{"formula": "orthorhombic SnTiY2O7", "sg": "Imma, orthorhombic", "xc": "r2SCAN meta-GGA", "Sn 5p orbital occupancy per atom": 0.9, "mean energy of the filled tin 5p states measured from the valence band edge [eV]": -3.84, "O 2p orbital occupancy per atom": 5.0, "mean energy of the filled oxygen 2p states measured from the valence band edge [eV]": -2.19}
{"formula": "orthorhombic Cu2Y3", "sg": "Cmmm, orthorhombic", "xc": "r2SCAN meta-GGA", "Y 4d orbital occupancy per atom": 2.1, "EF-referenced center of mass of the occupied Y 4d partial DOS [eV]": -1.52, "Cu 3d orbital occupancy per atom": 9.7, "EF-referenced center of mass of the occupied Cu 3d partial DOS [eV]": -3.45}
{"formula": "tetragonal GaZnFe2", "sg": "P4/mmm, tetragonal", "xc": "r2SCAN meta-GGA", "Fe 3d orbital occupancy per atom": 6.8, "EF-referenced center of mass of the occupied Fe 3d partial DOS [eV]": -2.67, "Zn 3d orbital occupancy per atom": 9.9, "EF-referenced center of mass of the occupied Zn 3d partial DOS [eV]": -7.65, "Ga 4s orbital occupancy per atom": 1.4, "EF-referenced center of mass of the occupied Ga 4s partial DOS [eV]": -7.38}
{"formula": "tetragonal Pd4IrMg5", "sg": "P4/mmm, tetragonal", "xc": "r2SCAN meta-GGA", "Ir 5d orbital occupancy per atom": 8.7, "EF-referenced center of mass of the occupied Ir 5d partial DOS [eV]": -2.04, "Pd 4d orbital occupancy per atom": 9.7, "EF-referenced center of mass of the occupied Pd 4d partial DOS [eV]": -3.22}
{"formula": "orthorhombic ZnLa2", "sg": "Pnma, orthorhombic", "xc": "r2SCAN meta-GGA", "La 5d orbital occupancy per atom": 2.5, "EF-referenced center of mass of the occupied La 5d partial DOS [eV]": -1.25, "La 4f orbital occupancy per atom": 0.1, "EF-referenced center of mass of the occupied La 4f partial DOS [eV]": -0.79, "Zn 3d orbital occupancy per atom": 9.9, "EF-referenced center of mass of the occupied Zn 3d partial DOS [eV]": -7.09}
{"formula": "HfZrMoZn", "sg": "P4mm", "xc": "r2SCAN meta-GGA", "Zn 3d orbital occupancy per atom": 9.9, "EF-referenced center of mass of the occupied Zn 3d partial DOS [eV]": -7.17}
{"formula": "monoclinic C12H13NO3S", "sg": "P21, monoclinic", "xc": "r²SCAN+rVV10", "C 2p orbital occupancy per atom": 2.7, "mean energy of the filled carbon 2p states measured from the valence band edge [eV]": -4.74, "H 1s orbital occupancy per atom": 0.7, "mean energy of the filled hydrogen 1s states measured from the valence band edge [eV]": -5.30, "O 2p orbital occupancy per atom": 4.6, "mean energy of the filled oxygen 2p states measured from the valence band edge [eV]": -3.86}
{"formula": "orthorhombic GaCuCa", "sg": "Imm2, orthorhombic", "xc": "r2SCAN meta-GGA", "Cu 3d orbital occupancy per atom": 9.8, "EF-referenced center of mass of the occupied Cu 3d partial DOS [eV]": -2.94, "Ga 4s orbital occupancy per atom": 1.4, "EF-referenced center of mass of the occupied Ga 4s partial DOS [eV]": -6.15, "Ga 4p orbital occupancy per atom": 3.0, "EF-referenced center of mass of the occupied Ga 4p partial DOS [eV]": -2.03}